First-principles data

ZnO (space group P63mc) with 1.39% Ti occupancy of the Zn sites (5.9×10²⁰ Ti atoms per cm³), periodic charge-neutral doping, pristine r2SCAN lattice constants by DFT (r2SCAN) (remark: not checked against measurements) → mean linear lattice strain if the cell were freed 0.187 %, lattice strain along c if the cell were freed 0.225 %, lattice strain perpendicular to c if the cell were freed 0.167 %, linear lattice strain per dopant density 3.17 Å³, calculated change in the band gap from the dopants' lattice strain alone -0.009 eV
BP (space group F-43m) doped with Se to 1.3×10²¹ cm⁻³ (3.12% substitution of P), periodic charge-neutral doping, pristine r2SCAN lattice constants by DFT (r2SCAN) (remark: not checked against measurements) → mean linear lattice strain if the cell were freed 0.182 %, linear lattice strain per dopant density 1.36 Å³, calculated change in the band gap from the dopants' lattice strain alone 0.008 eV
bulk AlAs (F-43m) in which 1.56% of the aluminum sites are occupied by magnesium (impurity density 3.4×10²⁰ cm⁻³), periodic charge-neutral doping, pristine r2SCAN lattice constants by DFT (r2SCAN) (remark: not checked against measurements) → mean linear lattice strain if the cell were freed 0.082 %, linear lattice strain per dopant density 2.39 Å³, calculated change in the band gap from the dopants' lattice strain alone 0.004 eV